DFT results

## α-cristobalite SiO₂(101) slab with single (Q3) silanols at a coverage of 4.9 nm⁻², surface O atom (bonded to Si, and to Zr of the adsorbate; 0.4 Å below the adsorbate-free surface's top heavy atom) beside the adsorbed product of the step O-Zr(NEtMe)3* + O3 → O-Zr(NEtMe)2(NMeCHMe-OOOH)* (earlier: Zr(NEtMe)4 binds at O-H and loses NEtMe as HNEtMe), adsorbed at a surface density of 0.61 × 10¹⁴ per cm²
r2SCAN ΔSCF on r2SCAN+rVV10 geometries results
remark: its lab check passed, but had no case like this; the product may have lower forms
core-level O 1s binding energy (from the vacuum level of the adsorbate-free surface, calibrated to one measured line): 536.11 eV
core-level O 1s binding-energy shift (relative to the substrate's own line): -1.86 eV
initial-state part of the O 1s shift (relative to the substrate's own line): -1.09 eV
final-state (screening) part of the O 1s shift (relative to the substrate's own line): -0.77 eV

## hydroxylated β-Ga₂O₃(010) at a terminal OH coverage of 5.8 nm⁻² and a bridging OH coverage of 5.8 nm⁻², O atom (bonded to O and Ga of the surface; accepting an H bond from O) of reacted atomic O (turned into HO2 (with OH from the slab, on Ga)), adsorbed at a surface density of 0.73 × 10¹⁴ per cm²
HSE06 ΔSCF on r2SCAN+rVV10 geometries results
remark: its lab check passed, but had no case like this; other products may be lower; less sure, as electrons probably drifted into a level that the hole pulls down
core-level O 1s binding energy (from the vacuum level of the adsorbate-free surface, calibrated to one measured line): 537.52 eV
core-level O 1s binding-energy shift (relative to the substrate's own line): 1.77 eV

## hydroxylated monoclinic HfO2(-111), with 2.3 terminal OH and 2.3 bridging OH per nm², surface O atom (bonded to 2 Hf, and to C of the adsorbate; 0.9 Å below the adsorbate-free surface's top heavy atom) beside intact adsorbed CH2, coverage 0.76 per nm²
PBEsol ΔSCF on r2SCAN+rVV10 geometries results
remark: its lab check passed, but had no case like this; at best metastable, as a reacted form is lower; a bond of the surface opens
core-level O 1s binding energy (from the vacuum level of the adsorbate-free surface, calibrated to one measured line): 536.55 eV
core-level O 1s binding-energy shift (relative to the substrate's own line): 1.20 eV

## hydroxylated (0001) surface of wurtzite ZnO with 5.6 bridging OH groups per nm², surface O atom (bonded to Zn, and to Ga of the adsorbate; accepting an H bond from O; 0.6 Å above the adsorbate-free surface's top heavy atom) beside the adsorbed product of the step O-Ga(NMe2)2* + H2O → O-Ga(NMe2)(OH)* + HNMe2 (earlier: Ga(NMe2)3 monomer binds at O-H and loses NMe2 as HNMe2), adsorbed at a surface density of 0.92 × 10¹⁴ per cm²
HSE06 ΔSCF on r2SCAN+rVV10 geometries results
remark: its lab check passed, but had no case like this; the slab has an unscreened polarization field; the slab's own field lowers the top's lines by roughly 0.2 eV against the substrate's; the product may have lower forms
core-level O 1s binding energy (from the vacuum level of the adsorbate-free surface, calibrated to one measured line): 532.00 eV
core-level O 1s binding-energy shift (relative to the substrate's own line): -1.11 eV

## (0001) face of ruthenium with 25% of its hcp hollows filled by oxygen in a 2×2 superstructure, surface O atom (bonded to 3 Ru, and to Si of the adsorbate; 0.1 Å above the adsorbate-free surface's top heavy atom) beside intact adsorbed SiBr4, adsorbed at a surface density of 0.99 × 10¹⁴ per cm²
r2SCAN ΔSCF on r2SCAN+rVV10 geometries results
remark: its lab check passed, but had no case like this; at best metastable, as a reacted form is lower
core-level O 1s binding energy (from the Fermi level, calibrated to one measured line): 531.51 eV

## hydroxylated monoclinic ZrO2(-111), with 4.5 bridging OH per nm², surface O atom (bonded to 2 Zr, and to Hf of the adsorbate; 0.4 Å below the adsorbate-free surface's top heavy atom) beside the adsorbed product of the step O-H* + O-Hf(NEtMe)3* → (O)2Hf(NEtMe)2* + HNEtMe (earlier: Hf(NEtMe)4 binds at O-H and loses NEtMe as HNEtMe), coverage 0.75 per nm²
HSE06 ΔSCF on r2SCAN+rVV10 geometries results
remark: its lab check passed, but had no case like this; the product may have lower forms
core-level O 1s binding energy (from the vacuum level of the adsorbate-free surface, calibrated to one measured line): 534.21 eV
core-level O 1s binding-energy shift (relative to the substrate's own line): -0.42 eV

## hydroxyl-terminated α-Al₂O₃(0001) at a bridging OH coverage of 15.3 nm⁻², surface O atom (bonded to H and Al, and to Nb of the adsorbate; donating an H bond to O; 0.8 Å above the adsorbate-free surface's top heavy atom) beside intact adsorbed NbCl5, adsorbed at a surface density of 0.73 × 10¹⁴ per cm²
HSE06 ΔSCF on r2SCAN+rVV10 geometries results
remark: its lab check passed, but had no case like this; a bond of the surface opens
core-level O 1s binding energy (from the vacuum level of the adsorbate-free surface, calibrated to one measured line): 535.72 eV
core-level O 1s binding-energy shift (relative to the substrate's own line): 1.56 eV

## (110) surface of tungsten with a 2×1 superstructure of oxygen in threefold hollows at half-monolayer coverage, O atom (in ClMoO2; bonded to Mo, and to 3 W of the surface) of reacted MoO2Cl2 (split into ClMoO2 (on W) and Cl (on W)), adsorbed at a surface density of 0.88 × 10¹⁴ per cm²
PBEsol ΔSCF on r2SCAN+rVV10 geometries results
remark: its lab check passed, but had no case like this; other products may be lower
core-level O 1s binding energy (from the Fermi level, calibrated to one measured line): 531.02 eV

## amorphous InGaZnO4 with 6.9 OH per nm², surface O atom (bonded to H, Ga and In, and to Ga of the adsorbate; donating an H bond to O; 2.0 Å below the adsorbate-free surface's top heavy atom) beside the adsorbed product of the step O-H* + O-GaMe2* → (O)2GaMe* + CH4 (earlier: GaMe3 binds at O-H and loses Me as CH4), coverage 0.86 per nm²
PBEsol ΔSCF on r2SCAN+rVV10 geometries results
remark: its lab check passed, but had no case like this; one small patch, and a learned potential made the glass; the surface is metastable, as it has a lower form; the product may have lower forms
core-level O 1s binding energy (from the vacuum level of the adsorbate-free surface, calibrated to one measured line): 536.14 eV
core-level O 1s binding-energy shift (relative to the substrate's own line): 1.50 eV

## amorphous Si₃N₄ terminated with 4.3 F and 4.3 NH per nm², O atom (in C2H3O2; bonded to C; accepting an H bond from N) of reacted acetic acid (split into C2H3O2 (on Si) and H (on N)), adsorbed at a surface density of 0.86 × 10¹⁴ per cm²
PBEsol ΔSCF on r2SCAN+rVV10 geometries results
remark: its lab check passed, but had no case like this; one small patch, and a learned potential made the glass; the surface is metastable, as it has a lower form; other products may be lower
core-level O 1s binding energy (from the vacuum level of the adsorbate-free surface, calibrated to one measured line): 537.12 eV

## bare MgO(100), surface O atom (bonded to 4 Mg, and to Mo of the adsorbate; 0.5 Å above the adsorbate-free surface's top heavy atom) beside intact adsorbed MoF6, coverage 0.71 per nm²
HSE06 ΔSCF on r2SCAN+rVV10 geometries results
remark: its lab check passed, but had no case like this; a bond of the surface opens; less sure, as electrons probably drifted into a level that the hole pulls down
core-level O 1s binding energy (from the vacuum level of the adsorbate-free surface, calibrated to one measured line): 535.50 eV
core-level O 1s binding-energy shift (relative to the substrate's own line): 1.80 eV

## hydroxylated h-La₂O₃(0001) with 10.0 OH nm⁻², surface O atom (bonded to O and 5 La; 3.5 Å below the adsorbate-free surface's top heavy atom) beside reacted XeF2 (split into Xe (with no bond to the surface) and 2 × F (on La)), adsorbed at a surface density of 0.83 × 10¹⁴ per cm²
r2SCAN ΔSCF on r2SCAN+rVV10 geometries results
remark: its lab check passed, but had no case like this; one of several forms of this termination; the surface is metastable, as it has a lower form; other products may be lower; a little less sure, as it converged slowly
core-level O 1s binding energy (from the vacuum level of the adsorbate-free surface, calibrated to one measured line): 535.14 eV

## am-Ta₂O₅ with a surface OH concentration of 4.7 per nm², surface O atom (bonded to 2 H and Ta; donating an H bond to O; 2.3 Å below the adsorbate-free surface's top heavy atom) beside the adsorbed product of the step O-H* + O-TaCl4* → (O)2TaCl3* + HCl (earlier: TaCl5 binds at O-H and loses Cl as HCl), adsorbed at a surface density of 0.79 × 10¹⁴ per cm²
PBEsol ΔSCF on r2SCAN+rVV10 geometries results
remark: its lab check passed, but had no case like this; one small patch, and a learned potential made the glass; the surface is metastable, as it has a lower form; the product may have lower forms
core-level O 1s binding energy (from the vacuum level of the adsorbate-free surface, calibrated to one measured line): 538.60 eV
core-level O 1s binding-energy shift (relative to the substrate's own line): 3.26 eV

## clean (100) surface of TiN, O atom (bonded to C and Si, and to Ti of the surface; O-C 1.42 Å, O-Si 1.71 Å, O-surface Ti 2.27 Å) of intact adsorbed Si(nPr)(OMe)3, adsorbed at a surface density of 0.56 × 10¹⁴ per cm²
r2SCAN ΔSCF on r2SCAN+rVV10 geometries results
remark: its lab check passed, but had no case like this; the hole is probably overscreened in this small cell
core-level O 1s binding energy (from the Fermi level, calibrated to one measured line): 533.58 eV

## clean (10-10) surface of GaN, O atom (bonded to C, and to Ga of the surface) of intact adsorbed hexafluoroacetylacetone (enol), adsorbed at a surface density of 1.01 × 10¹⁴ per cm²
HSE06 ΔSCF on r2SCAN+rVV10 geometries results
remark: its lab check passed, but had no case like this; at best metastable, as a reacted form is lower
core-level O 1s binding energy (from the vacuum level of the adsorbate-free surface, calibrated to one measured line): 537.12 eV

## silicon (100) surface (2×1) whose dimers each carry one hydrogen atom and one OH group, with all the groups on the same side of the row, surface O atom (bonded to H and Si, and to Ta of the adsorbate; donating an H bond to O; 0.1 Å below the adsorbate-free surface's top heavy atom) beside intact adsorbed TaF5, adsorbed at a surface density of 0.85 × 10¹⁴ per cm²
HSE06 ΔSCF on r2SCAN+rVV10 geometries results
remark: its lab check passed, but had no case like this; the surface is metastable, as it has a lower form
core-level O 1s binding energy (from the vacuum level of the adsorbate-free surface, calibrated to one measured line): 537.59 eV